Calculated properties

When Ta4F20 in solid form (C2/m molecular crystal with 1 formula unit in the primitive unit cell) is calculated with rev-vdW-DF2, the mean Ta-F bond length is 1.942 Å, the closest approach of fluorine atoms in different molecules is 2.67 Å and the shortest intermolecular d(Ta···F) is 3.42 Å.